Simulation summary

DFT (PBEsol) predicts that Ga2AlPAs2 (space group C2, #5) (+2.25% biaxial strain in the (001) plane) has a theoretical smallest direct gap of 0.939 eV.